When a freestanding (101̄0)-oriented α-Al₂O₃ (corundum structure, R3̄c) film 8 cation layers thick (indexed on a 4.8 × 4.8 × 13.0 Å cell, 2×1 cell, bare, doped with 1 Y for Al per 123 Å² cell, dopants in the outermost cation layer) is calculated with r2SCAN+rVV10 (remark: this method missed its lab check), the yttrium segregation energy with respect to the slab center (negative values favor segregation) is -2.087 eV per Y. When a slab model of the tetragonal HfO₂ (101) surface (P42/nmc, free-standing, 6 cation layers) (indexed on a 3.6 × 3.6 × 5.2 Å cell, 1×2 cell, bare, doped with 2 Y for Hf and 1 O vacancy per 89 Å² cell, dopants in the outermost cation layer) is calculated with LDA on r2SCAN+rVV10 geometries (remark: the same calculation in r2SCAN+rVV10 missed its lab check; the doped film is only metastable; the doped film is only metastable with the dopants in the middle), the yttrium segregation energy with respect to the slab center (negative values favor segregation) is -0.788 eV per Y. We ran LDA on r2SCAN+rVV10 geometries on a slab model of the tetragonal ZrO₂ (101) surface (P42/nmc, free-standing, 6 cation layers) (indices referred to a 3.6 × 3.6 × 5.2 Å cell, clean surfaces, 2 Y substituting for Zr and 1 O vacancy per 45 Å² surface cell, dopants in the top cation layer) (remark: the same calculation in r2SCAN+rVV10 missed its lab check; the doped film is only metastable with the dopants in the middle) and found that its yttrium segregation energy with respect to the slab center (negative values favor segregation) is -0.462 eV per Y.